Simulation summary

Formula; Space group; Functional; Density of states within about 0.2 eV of the Fermi level [states/eV per atom]; Mean Fermi velocity [10⁵ m/s]; Spin polarisation near the Fermi level [%]; Largest spin moment on one atom [μB]
CoNi2Cu; P3m1; PBE; 1.116; 2.682; -68.71; 1.674